First-principles data

Formula & Symmetry & System & Method & Remark & Result \\
\hline
SnO2 & #136 & rutile structure, shear on the (110) plane in the [001] direction, remaining stresses relaxed to zero & DFT-r2SCAN & - & strain perpendicular to the slip plane at a shear strain of 1.4% 0.0 %; strain perpendicular to the slip plane at a shear strain of 3.5% 0.1 %; strain perpendicular to the slip plane at a shear strain of 7% 0.2 %; strain perpendicular to the slip plane at a shear strain of 10.5% 0.5 %; strain perpendicular to the slip plane at a shear strain of 14% 0.9 %; strain perpendicular to the slip plane at a shear strain of 17.5% 1.4 % \\
one N atom on free-standing graphene with a divacancy rebuilt as three pentagons and three heptagons & - & - & HSE06-D3(BJ) on r2SCAN+rVV10 geometries & r2SCAN+rVV10 missed the one such barrier measured; bonds of the sheet break open; partly strain, at r2SCAN+rVV10's lattice constant & transition-state energy for permeation relative to the free atom -3.89 eV; energy of the penetration transition state referenced to ½ N2 0.98 eV; energy relative to an adatom on the pristine sheet, at the transition state for passing through -3.48 eV \\
Ni3Si & Pm-3m & antisite disorder, long-range order parameter 0.74, where 1 is ordered and 0 random, begun with parallel moments, atoms at rest, averaged over directions, two spin channels in parallel & PBEsol + Kubo-Greenwood & not checked against measurements; spin mixing could raise it; unreliable and perhaps mostly an artifact, as the method gives even the perfect crystal a sizable resistivity; the host has few or slow carriers, so it may be off severalfold & electrical resistivity in the T → 0 limit 128 μΩ cm \\
polar orthorhombic (Pca2_1) HfO2, La on 12.5% of cation sites, Si on 6.25% of cation sites, compensating O vacancies on 3.12% of O sites & - & σ = 0, single SQS configuration, Hf26La4Si2O62 & DFT-PBEsol & not checked against measurements & average high-frequency dielectric constant ε_∞ 4.95 \\